Computed values

Ti solute at the Σ7(321)[-111] STGB of fcc Cu, 0.96 nm² per solute atom | PBEsol (remark: only its sign in r2SCAN was checked against measurements) | Rice-Wang change in the work of separation per solute atom (negative if embrittling) (solute left where the cleavage finds it): 0.77 eV
the fourth transition state in the aqueous cleavage of the Si-N bond of Si(OSiH3)2(OH)-NHSiH3 (a cluster model of silicon oxynitride) by F⁻, 3 further explicit waters, etchant at 1 mol/L, associative path; at this point: Si-N breaks | ωB97M-V/SMD//B3LYP-D4 | Si-N Wiberg bond order (bond to the leaving group): 0.23 | intrinsic atomic orbital charge on the central Si: 1.87 e | intrinsic atomic orbital charge on the leaving N: -0.96 e
Si(100)-(2×1), with one H on each dimer atom, O atom (in O3Ru; bonded to Ru, and to Si of the surface) of reacted RuO4 (split into O2Ru (on Si) and 2 × O (on Si)), coverage 0.85 per nm² | r2SCAN+rVV10 (remark: other products may be lower) | bond length O-Ru: 2.06 Å | bond length O-Si (to the surface): 1.63 Å | height above the adsorbate-free surface's top heavy atom: 1.2 Å
gas-phase negative ion formation via e⁻ + TaO(NH2) → Ta(NH2)⁻ + O | r2SCAN-D4//ωB97X-D3(BJ) (remark: not checked against measurements) | thermochemical threshold energy at 0 K: 7.93 eV
a regular Si-N bond near the interface of nitrided SiO2 on the polar faces of 4H-SiC, 0.3 Å into the amorphous SiO2 from interface 1, the Si face, (0001), of 4H-SiC against nitrided SiO2, total charge 0, reaction: Si-N + H2 → Si-H + H-N | HSE06 (remark: one path at one site in one model; not checked against measurements) | reaction energy (final less initial state): 0.70 eV
transition state for the gas-phase silylation reaction ScCl3 + Si2H6 → Sc(SiH3)Cl2 + SiH3Cl, on the singlet potential energy surface | ωB97X-D3(BJ) | magnitude of the imaginary frequency: 213 cm-1 | Sc-Si distance (additional bond between the two reactants): 3.18 Å | Sc-Si Mayer bond order (additional bond between the two reactants): 0.16 | Sc-H distance (additional bond between the two reactants): 2.19 Å | Sc-H Mayer bond order (additional bond between the two reactants): 0.21 | total Hirshfeld charge on the first reactant's atoms: -0.10 e
OH-terminated amorphous TiO2 (4.1 OH nm⁻²), reaction C4H12NOSi* + H* → C4H13NOSi at a full inhibitor layer of bis(dimethylamino)dimethylsilane (bound by SiMe2(NMe2)2 + H* → SiC4H12N* + C2H7N; 2.0 per nm²), surface cell area 1.46 nm² | r2SCAN+rVV10 (remark: this method missed its lab check on layers' densities and losses; a higher saddle may lie on the way; one patch of a glass that a learned potential made) | activation barrier: 0.88 eV
beta-silicon carbide, Si monovacancy, 3C polytype, charge -1, spin 3/2, about Td symmetry, nucleus: C with 4 Si at 1.88 to 1.91 Å, 2.96 Å from the atom with the most spin, mean of 12 alike | PBEsol on HSE06 geometries | isotropic ¹³C hyperfine coupling a: 4.46 MHz | axial ¹³C hyperfine coupling b (A∥ = a + 2b): 1.33 MHz | net spin on the atom (in its Voronoi cell): 0.036 electrons
gas-phase reaction HfF3(OH) → HfF2(OH) + F | ωB97M(2)//PBE0-D3(BJ) (remark: not checked against measurements) | bond dissociation enthalpy at 298 K: 660.5 kJ/mol
EtI adsorbed on Si0.5Ge0.5(100)-(2×1), with one H on each dimer atom, undissociated, 0.82 molecules/nm² | r2SCAN+rVV10 (remark: not checked against measurements; one random arrangement of the alloy) | adsorption energy (negative if bound): -0.33 eV
single N-for-O substitution in an amorphous InGaZnO4 model obtained by cooling at 3 K ps⁻¹ | HSE06 (remark: a learned potential made the glass; not checked against measurements, and a related check on crystals missed) | standard deviation over sites of the transition level (+1/-1): 0.21 eV | standard deviation over sites of the transition level above valence band (+1/-1): 0.22 eV
the gas-phase oxidative addition Ru(CO)3 + N2H4 → Ru(NH2)2(CO)3 | ωB97X-D3(BJ) | N-N distance (broken bond, in the product): 2.68 Å | N-N Mayer bond order (broken bond, in the product): 0.00 | Ru-N distance (new bond in the product): 1.98 Å | Ru-N Mayer bond order (new bond in the product): 0.93 | Hirshfeld charge on the Ru in the product: 0.42 e
unsupported 10-cation-layer ZrO2 (100) slab cleaved from the tetragonal P42/nmc phase, Miller indices referred to a 3.6 × 3.6 × 5.2 Å cell, clean surface | one-shot HSE06 on r2SCAN+rVV10 orbitals and geometries (remark: not checked against measurements; it may have no barrier to the lower form; only metastable) | surface energy (mean of both faces): 1.52 J/m2 | energy relative to the bulk monoclinic (P21/c) phase: 451.9 meV per cation
bare Mo(110), GaCl3 adsorbed on a full inhibitor layer of aniline (bound by aniline → C6H6N* + ½ H2; 2.6 per nm²), 1.54 nm² cell, gas at 10 Pa | transition-state theory on r2SCAN+rVV10 (remark: not checked against measurements; with estimated vibrations) | log10 of the equilibrium fractional coverage by the intact molecule, ignoring reactions (250 °C): 0.0
a free-standing (01-12) film of 8 cation layers cut from α (corundum, R-3c) Al2O3, indexed on a 4.8 × 4.8 × 13.0 Å cell, with 1 × (O added as a peroxide) on each face per 24 Å² cell | one-shot HSE06 on r2SCAN+rVV10 orbitals and geometries (remark: this method missed its lab check; the k-mesh can miss a band edge) | ionisation energy (from the bulk band edge, mean of both faces): 9.57 eV
surface reaction cyclo[C(CH2CH3)(SiH)CHCHCHCH](ads) → cyclo[C(CH2CH3)(Si)CHCHCHCH](ads) + H(ads) on IrSi(011) (Si termination, b < a < c setting) | harmonic transition-state theory on r2SCAN+rVV10//rev-vdW-DF2 (remark: the same calculation in rev-vdW-DF2 missed its lab check on barriers) | log10 of the forward rate constant in s⁻¹ (200 °C): 9.6 | log10 of the forward rate constant in s⁻¹ (300 °C): 10.3 | log10 of the forward rate constant in s⁻¹ (400 °C): 10.7 | log10 of the backward rate constant in s⁻¹ (300 °C, per site at unit coverages): 11.8
H interstitial near the amorphous HfO2/amorphous InGaZnO4 interface, 1.7 Å into the amorphous HfO2 from interface 1, bonded to 1 O at charge +1, bonded to 1 O at charge -1, Fermi level at the VBM of amorphous InGaZnO4, against H2 molecules | HISS (remark: one site in one model; the H stays a proton, with its electrons on the stack's own atoms; not checked against measurements) | formation energy (charge -1): 3.36 eV
monoclinic HfO2 in P21/c, interstitial N next to interstitial N, charge +4, Ci symmetry, local vibrational mode: the 2nd highest of 5, shared by the defect's N and N | HSE06 at r2SCAN's lattice (remark: its lab check passed, but had no case like this) | harmonic wavenumber: 1057 cm-1
amorphous In-Ga-Zn oxide (In:Ga:Zn = 2:2:1), Zn atom (bonded to 4 O at 1.90 to 2.18 Å), defect-free, quenched sample 5 | LAK on r2SCAN geometries (remark: such values missed their lab check; a learned potential made the glass) | quadrupole coupling C_Q of ⁶⁷Zn: -20.5 MHz
dissociative attachment process e + V(CF3)Cl3 → Cl⁻ + V(CF3)Cl2 in the gas phase | PBE0-D3(BJ)//ωB97X-D3(BJ) (remark: not checked against measurements) | thermochemical threshold energy at 0 K: -0.25 eV
Ru(0001)/a-HfO2/Ru(0001), O atom (bonded to 3 Hf at 2.01 to 2.14 Å; 5.0 Å into the amorphous HfO2 from the electrode's outer plane) in a stack | r2SCAN ΔSCF (remark: atoms' shifts narrowly missed their lab check; one small model of the interface; the stack has a lower, rebuilt form; the shift's zero is unsure by a few tenths of an eV) | core-level O 1s binding-energy shift (relative to the mean line 3 to 5.5 Å from the metal in the amorphous HfO2): 0.03 eV
Ag in Fm-3m, adsorbed atomic S on the (111) surface, unreconstructed, with the A step (close-packed, with a square microfacet), on the vicinal (557) surface with terraces 14.1 Å wide, one S per 8.6 Å of step, with S in the terrace's middle, in an hcp hollow, bonded to 3 Ag of the terrace | PBEsol (remark: converged only to about 0.04 eV) | change in the work function from the clean surface's: 0.25 eV
the aqueous cleavage of the Ge-H bond of Ge(GeH3)2F-H (a cluster model of germanium) by OH⁻, 3 further explicit waters, etchant at 1 mol/L, an alternative to the lowest path found, associative path | r2SCAN-D4/SMD//B3LYP-D4 (remark: this method missed its lab check; ωB97M-V's barriers for Ge and SiGe are far above those from measured etch rates) | Gibbs energy barrier at 25 °C (largest rise from the reactants or any minimum reached first): 79.4 kJ/mol
Pd_1 on clean TiN(100) | r2SCAN+rVV10 (remark: this method missed its lab check on metal adatoms; the program warned about an electronic state) | adsorption energy from the free atom (negative if bound): -2.822 eV
amorphous mixed oxide of indium, gallium and zinc in the atomic proportions 1:4:1, Ga atom (bonded to 4 O; to 5 O without the defect; 2.73 Å from the defect) at interstitial H (charge +1; as a hydroxyl; nearest metals Ga at 2.5 Å, Ga at 2.5 Å, Ga at 2.7 Å, Ga at 2.7 Å and Ga at 2.8 Å) | r2SCAN (remark: not checked against measurements; a learned potential made the glass; without the cell's charged background, about 0.2 eV higher per unit of positive charge; with the core hole its sign may differ) | initial-state Ga 1s binding-energy shift (relative to its element's mean in the defect-free film): 0.07 eV | initial-state Ga 1s binding-energy shift (relative to the same atom without the defect): 0.45 eV
polar orthorhombic (Pca21) ZrO2 with Sr on 3.12% of the cation sites and compensating vacancies on 1.56% of the O sites, Zr31SrO63 SQS (one configuration), (111) film strained biaxially by -1%, collective polarization reversal, o-t-o path | PBEsol (remark: not checked against measurements) | switching barrier: 41.2 meV per formula unit | energy of the reversed state relative to the start, with the dopants left in place: 27.8 meV per formula unit | spontaneous polarization (half the charge switched along c): 50.9 μC/cm²
the gas-phase abstraction In(CH3)3 + H → In(CH2)(CH3)2 + H2 | ωB97M-V//ωB97X-D3(BJ) (remark: this method missed its lab check on activation energies) | activation enthalpy at 298 K (from separated reactants, doublet path): 32.5 kJ/mol
e + SnH → Sn+ + H- + e (ion-pair production, gas phase) | r2SCAN-D4//ωB97X-D3(BJ) (remark: not checked against measurements) | thermochemical threshold energy at 0 K: 9.11 eV
reaction Al(dmap)* → Al* + dmap* on Al-terminated θ-CuAl2(001), dmap: 1-dimethylamino-2-propoxide | harmonic transition-state theory on RPBE//rev-vdW-DF2 (remark: DFT didn't follow the whole path) | log10 of the forward rate constant in s⁻¹ (200 °C): 0.8 | log10 of the forward rate constant in s⁻¹ (300 °C): 2.9 | log10 of the forward rate constant in s⁻¹ (400 °C): 4.3 | log10 of the backward rate constant in s⁻¹ (300 °C, per site at unit coverages): 2.9
a-C:H with 36 at.% H (modeled as C96H54), reaction C=C + HF → C(F)-CH of one molecule with one C=C bond, at one 1.34 Å bond picked for a low transition state, with the attacked C bonded to 3 C, and the double bond's other C to 1 H and 2 C at angles of 116° and 128° to the bond, with the molecule beside it, before it reacts | r2SCAN+rVV10 (remark: the glass is a bond-switching model) | Bader charge of the attacked C: 0.07 e | Bader charge of the double bond's other C: -0.25 e | Bader charge of the molecule's F: -0.80 e | Bader charge of the transferred H: 0.71 e
B1 magnesia, diffusion of interstitial Zn, path: the lowest for long-range travel, charge +2 | r2SCAN (remark: not checked against measurements) | migration barrier: 0.84 eV | migration volume (positive if pressure raises the barrier): 0.6 Å³ | slope of the migration barrier with tensile biaxial strain in the (001) plane (minimum over orientations): -270 meV/% | slope of the migration barrier with tensile biaxial strain in the (001) plane (maximum over orientations): 122 meV/% | slope of the migration barrier with tensile strain under uniaxial stress along [110] (minimum over orientations): -155 meV/% | slope of the migration barrier with tensile strain under uniaxial stress along [110] (maximum over orientations): 58 meV/%
gaseous MoO2Br, name: bromodioxomolybdenum | B2GP-PLYP-D3(BJ)//ωB97X-D3(BJ) (remark: not checked against measurements; a ground state's spin is unsure) | adiabatic electron affinity: 2.35 eV